[r²SCAN with a full core hole] amorphous InGaZnO4 of low density (5.24 g/cm³), O atom (neighbours Ga at 1.94 Å (which has 5 O), Zn at 1.97 Å (4 O), Zn at 2.09 Å (4 O), In at 2.16 Å (5 O)), defect-free, quenched sample 1, 1 eV broadening, energy scale calibrated to ZnO's measured peak (remark: such values missed their lab check; a learned potential made the glass): O K-edge absorption threshold (taken at a cross-section of 0.25 Mb) = 531.95 eV, centroid energy of the O K-edge absorption spectrum between 528 and 548 eV = 538.84 eV, E_peak (O K-edge XAS, peak 1 of 3) = 534.2 eV, O K-edge absorption peak energy (2nd of 3 peaks) = 537.4 eV, oxygen K-edge NEXAFS peak position (3rd peak out of 3) = 541.5 eV
[RPBE on rescaled r²SCAN geometries] Ti2N in P4_2/mnm, C_i center, C pushes one N aside and takes its lattice position, CH4/H2 atmosphere at 1 bar of each gas, barring compound formation (remark: not checked against measurements; the lowest interstitial has a host atom off its site, which may take a high barrier to reach; in the undisturbed crystal it would dissolve less, bind to vacancies much more strongly and perhaps move faster): common logarithm of the equilibrium C-to-host atom ratio in solid solution at 100 °C = -3.3
[rev-vdW-DF2//r²SCAN+rVV10] Mo(100) surface carrying 1.3 adsorbed sulfur atoms per nm², with no termination before adsorption, reaction 1/2 S2(g) → S(surface), 0.79 nm² surface cell (remark: r2SCAN+rVV10 missed its lab check; a rebuilt layer, which a real surface needn't reach; r2SCAN+rVV10's magnetism here may be an artefact): average ΔE of reaction over the coverage range from zero to the present coverage = -4.20 eV
[PBE0-D3(BJ)/SMD//B3LYP-D4 with no outer waters] aqueous conversion of [Co(C2H4O7P2)(H2O)4]²⁻ (octahedral, quartet, ligand bound by 2 phosphoryl O, protonated at alcohol O) to [Co(C2H5O7P2)(OH)(H2O)]²⁻ (tetrahedral, quartet, ligand bound by 2 phosphoryl O, protonated at alcohol O and phosphoryl O), balanced by liquid water; ligand, in any protonation state: 1-hydroxyethane-1,1-diphosphonate (remark: not checked against measurements): ΔG°(25 °C) = 0.3 kJ mol⁻¹
[harmonic transition-state theory on optB88-vdW//rev-vdW-DF2] reaction RuO(EtCp)* → RuO* + (EtCp)* on Ru(10-15) (remark: the same calculation in rev-vdW-DF2 missed its lab check on barriers; the barrier may be too low, as DFT didn't follow the whole path): lg(k_fwd/s⁻¹) at 200 °C = 10.9, lg(k_fwd/s⁻¹) at 300 °C = 11.3, lg(k_fwd/s⁻¹) at 400 °C = 11.6, log₁₀(k_−1/s⁻¹), reverse step, per site with θ = 1 for each reacting adsorbate, T = 300 °C = 7.5
[ωB97M-V//ωB97X-D3(BJ)] gas-phase dissociation HfMeCl2 → HfMeCl + Cl (remark: not checked against measurements): BDE at 0 K = 5.22 eV
[HSE06] diamond cubic Si in Fd-3m, nearest-neighbor F_i–V_Si pair, charge 0, spin 1/2, about Cs symmetry, nucleus: Si with 3 Si at 2.35 to 2.48 Å, 3.84 Å from the atom with the most spin, mean of 2 alike: net unpaired spin inside the atomic Voronoi polyhedron = 0.020 electrons, s-projected spin magnetization within the atom's PAW sphere = 0.003 electrons, Np↑ − Np↓ in the atom's PAW sphere = 0.003 electrons, d-orbital spin population in the atom's PAW sphere = 0.002 electrons
[rev-vdW-DF2//r²SCAN+rVV10] hydroxylated α-Al2O3(0001), with 15.3 bridging OH per nm², reaction O-H* + MoCl5 → O-MoCl4* + HCl (first ligand exchange), 1.37 nm² cell (remark: r2SCAN+rVV10 missed its lab check on barriers): barrier height with respect to an intermediate = 0.55 eV, saddle-point energy relative to the separated reactants = -1.08 eV, ΔE‡_rev (referenced to an intermediate) = 0.76 eV, overall kinetic barrier for reaction and desorption (largest cumulative climb between any state and a later one) = 0.75 eV
[r²SCAN on r²SCAN+rVV10 geometries] self-supporting (101)-cut sheet of tetragonal anatase (I41/amd) TiO2 made up of 4 layers of cations, 2×1 slab model with a 39 Å² cross section, 2 HCl added to each of its two faces (remark: not checked against measurements; sensitive to the arrangement of H): abs. face-to-face vacuum-level offset = 0.00 eV
[HISS] low quartz (SiO2), Bi_Si center, total spin moment of 0 μB in the +1 charge state and 1 μB in the 0 charge state (remark: such values missed their lab check): emission bandwidth at 0 K for electron capture by a center of charge +1 = 0.52 eV, full width at half maximum of the emission band at 0 K for hole capture at charge 0 = 0.59 eV
[HISS] baddeleyite (ZrO2), Re_Zr center, total spin moment of 1 μB in the +2 charge state and 2 μB in the +1 charge state (remark: the host also self-traps holes; such values missed their lab check): full width at half maximum of the emission band at 0 K for hole capture at charge +1 = 0.54 eV
[r²SCAN with half a core hole] amorphous 3:1:2 indium-gallium-zinc oxide, O atom (neighbours Zn at 1.96 Å (which has 4 O), Zn at 2.05 Å (4 O), In at 2.11 Å (5 O), In at 2.31 Å (6 O)), pristine, quenched model 1, 1 eV broadening, energies calibrated against the measured ZnO peak (remark: such values missed their lab check; a learned potential made the glass): O K-edge absorption threshold (taken at a cross-section of 0.25 Mb) = 531.40 eV, centroid energy of the O K-edge absorption spectrum between 528 and 548 eV = 538.72 eV, E_peak (O K-edge XAS, peak 1 of 3) = 535.2 eV, O K-edge absorption peak energy (2nd of 3 peaks) = 540.3 eV, oxygen K-edge NEXAFS peak position (3rd peak out of 3) = 546.8 eV
[RPBE//rev-vdW-DF2] an adlayer of atomic Br on Rh(111), 1.01 nm² cell: average formation energy per adsorbate with respect to Br2 gas, 8.9 adsorbates/nm² = -0.97 eV, average formation energy per adsorbate with respect to Br2 gas, 10.9 adsorbates/nm² = -0.53 eV, average formation energy per adsorbate with respect to Br2 gas, 11.9 adsorbates/nm² = -0.38 eV
[r²SCAN-D4//ωB97X-D3(BJ)] reaction FeCl(CO)3(g) + e⁻ → FeCl(CO)2⁻(g) + CO(g) (remark: not checked against measurements; the double hybrid and the other functionals disagree; a ground state's spin is unsure): thermochemical reaction threshold ΔE(0 K) = -1.27 eV
[LC-ωPBE-D3(BJ)/SMD//B3LYP-D4 with no outer waters] aqueous conversion of [Zr(C3H4O3)(OH)2(H2O)3] (distorted pentagonal bipyramidal, singlet, ligand bound by 1 alcohol O and 1 carboxyl O) to [Zr(C3H5O3)(OH)3(H2O)] (octahedral, singlet, ligand bound by 1 alcohol OH and 1 carboxyl O, protonated at coordinated alcohol O), balanced by liquid water; ligand, in any protonation state: L-lactate (remark: not checked against measurements): ΔG°(25 °C) = -20.3 kJ mol⁻¹
[LAK on r²SCAN geometries] amorphous ternary oxide containing indium and zinc in a mole ratio of 1 to 2, O atom (bonded to 1 In and 3 Zn at 1.99 to 2.20 Å) (the lower in coupling of 2 such), quenched structure 1, no defects (remark: such values missed their lab check; a learned potential made the glass): ¹⁷O quadrupolar coupling constant C_Q = 2.21 MHz
[scalar-relativistic CCSD(T)] an isolated pair of neutral N and Ti atoms, lowest electronic state found, head-on collision, by centre-of-mass energy (remark: not checked against measurements): distance of closest approach r0 at E = 1 eV = 1.210 Å, distance of closest approach r0 at E = 3 eV = 1.166 Å, distance of closest approach r0 at E = 10 eV = 1.062 Å, distance of closest approach r0 at E = 30 eV = 0.914 Å, distance of closest approach r0 at E = 100 eV = 0.724 Å, distance of closest approach r0 at E = 300 eV = 0.543 Å
[HSE06 (partly with r²SCAN force constants) + Boltzmann transport (3- and 4-phonon and isotope scattering)] sphalerite ZnSe, relaxation time approximation (RTA), T = 300 K: Λph at 10% cumulative κph = 14 nm, Λph at 50% cumulative κph = 96 nm, Λph at 90% cumulative κph = 1300 nm
[r²SCAN+rVV10] SiMe3(NMe2) adsorbed on bare θ-TaN(0001), ending in Ta, coverage 1.12 per nm², reacted: split into SiC4H12N (on Ta), CH2 (on Ta) and H (on Ta), 1 Si-C and 1 C-H bonds opened (remark: this method missed its lab check; the surface is metastable, as it has a lower form; other products may be lower): reactive adsorption energy from the gas (negative if exothermic) = -5.16 eV
[r²SCAN+rVV10 with spin–orbit coupling] an adatom of Sc on free-standing monolayer h-BN (remark: the electrons may not be bound; such values missed their lab check): ε(0/−) − Ev = 4.91 eV, charge-state transition energy E(0/-1) on the absolute vacuum scale = -1.13 eV
[ωB97X-D3(BJ)] gaseous Si2H5⁺, singlet, cation of: disilanyl radical: Hirshfeld charge of the central Si atom = 0.67 e, Hirshfeld atomic charge of each terminal H bound to the Si centre = 0.01 e, summed Hirshfeld charge of the atoms in the silyl ligand = 0.32 e
[CCSD(T)//ωB97X-D3(BJ)] gas-phase dissociative ionization e⁻ + TiCp(NH2) → Ti(NH2)⁺ + Cp + 2 e⁻ (remark: not checked against measurements): thermochemical reaction threshold ΔE(0 K) = 10.97 eV
[r²SCAN+rVV10//rev-vdW-DF2] elementary step *Al(N(CH3)3) → *Al + *N(CH3)3 on the Al termination of RuAl(100) (remark: the same calculation in rev-vdW-DF2 missed its lab check; only an estimate, as no saddle converged): barrier height from the adsorbed reactant to the transition state = 0.23 eV
[HSE06 on r²SCAN geometries] amorphous ternary oxide containing gallium and zinc in a mole ratio of 1 to 1, O atom (neighbours Ga at 1.83 Å (which has 3 O), Ga at 1.87 Å (4 O), Zn at 2.04 Å (4 O); 1.96 Å from the defect) at an O vacancy holding one H (charge 0; as H on metal; the missing O was bonded to 2 Ga and 1 Zn; nearest metals Zn at 1.9 Å, Ga at 1.9 Å, Ga at 2.3 Å, Zn at 3.3 Å and Ga at 3.3 Å) (remark: not checked against measurements; a learned potential made the glass; this form is never the stable one in HSE06): A_iso(¹⁷O) = -44.4 MHz, ¹⁷O hyperfine principal value (smallest in magnitude) = -29.5 MHz, intermediate-magnitude ¹⁷O A-tensor principal component = -30.2 MHz, ¹⁷O hyperfine tensor eigenvalue of greatest magnitude = -73.5 MHz